Q: What does r²SCAN + SOC give for CsK2BAs2 [C2/c]?
A: The SOC-induced valence-band spin splitting is 0.00 meV, the linear spin-splitting coefficient for holes is 0.00 eV Å, the energy separation of the spin-split conduction bands is 0.00 meV and the conduction band spin splitting parameter αc is 0.00 eV Å.

Task: estimate the r2SCAN result for Bi₆AmO₁₂ [R3̄].
Answer: effective density of states for holes at T = 300 K 2.3e+20 cm^-3, splitting between the top valence band and the next same-spin band 0.00 eV and energy separation between the spin-up and spin-down valence-band maxima 0.25 eV

Task: estimate the r²SCAN+rVV10 result for Ca3As4 [Fdd2].
Answer: hole eff. mass (a direction) 0.84 m0, hole effective mass along c 1.1 m0 and b-axis hole mass mh,b 3.5 m0

Task: estimate the r2SCAN result for Ti₃Cu₄Al₂ [P3̄m1].
Answer: n(Ti 3d) per atom summed over filled states 3.0, mean energy of the filled titanium 3d states measured from the Fermi level -1.95 eV, n(Cu 3d) per atom summed over filled states 9.7, mean energy of the filled copper 3d states measured from the Fermi level -3.81 eV, n(Al 3p) per atom summed over filled states 2.9 and mean energy of the filled aluminum 3p states measured from the Fermi level -3.29 eV